Calculated properties

crystal  space group  case  functional  remark  result
BaPdH4  Immm  -  r2SCAN+rVV10  -  mass density 4.90 g/cm^3; formation energy ΔEcp relative to the most competing phases -4 meV/atom; cohesive energy of the solid 3.15 eV atom⁻¹
Na4Si5O12  Ima2, No. 46  gap: HSE06, wavelength: 250, thickness: 500  r2SCAN+rVV10 with independent particles and HSE06's gap, where absorption reaches 1 per μm  by direct transitions alone, 0.33 eV above the indirect gap  optical absorption edge taken at α = 1 μm⁻¹ 6.79 eV